Within SevenNet-l3i5 (machine-learned potential), NiCuAl$_5$ intermetallic (space group Cm) is found to have a bulk modulus of 104 GPa.
Within PBE0, thallium scandium fluoride (TlScF$_4$) (space group P4/mmm) (ε_[001] = +2%, uniaxial) is found to have a computed band gap of 6.7 eV.